First-principles data

Formula, Space group, Case, Theory, Result, experiment
CuAlSiSe4, I-4, -, r²SCAN+rVV10, energy of formation -0.64 eV/atom, -
ScPa3N4, P4/nmm, (001) face, DFT-r2SCAN, surface energy 1.76 J/m2, -
Pb16HgZr15O48, P1, -, DFT-HSE06, density 8.03 g/cm³; energy above competing phases 85 meV/atom, -
Ni2Pb3Bi4, Pmn2_1, "(001) face, slab: large", DFT-r2SCAN, adsorption energy of H by r2SCAN 0.49 eV, -
Rb2CoTe3O12, R-3m, -, r²SCAN+U, density 5.37 g/cm³; energy above competing phases -25 meV/atom, -
BaLu2Hf4S12, C2/m, -, r²SCANh, volume 26.1 Å³/atom, -
SbAs, R3m, -, r²SCAN+D4, density 6.30 g/cm³; energy above competing phases -8 meV/atom; states at Fermi level 0.09 per eV per atom, "SbAs (allemontite, R-3m): density 6 g/cm³"
AgFe(CO3)(SeO3), R3, -, r²SCAN+U, bulk modulus 85 GPa, -